Calculated properties

crystal  system  method  remark  result
reaction Ru(cymene)(tmm)* → Ru(cyclo[C(CH(CH3)2)CHCHC(CH2)CHCH])(tmm)* + H* on Ru(0001) precovered with 7.5 O per nm²  1.59 nm² cell, cymene: p-cymene, tmm: trimethylenemethane  harmonic transition-state theory on rev-vdW-DF2  this method missed its lab check on clean surfaces' barriers; the barrier may be too high, as the path starts above the reactants' lowest state; any barrier to entering the layer is left out; may be too fast, as any rise to the separated fragments isn't counted  log10 of the reaction probability per collision from the gas (300 °C, if the layer doesn't block it) 0.0
gaseous B(OMe)2  name: dimethoxoboron  binary-encounter-Bethe (BEB) theory on Hartree-Fock orbitals with an ωB97M-V threshold  this method missed its lab check  peak total electron-impact ionization cross section 10.0 Å²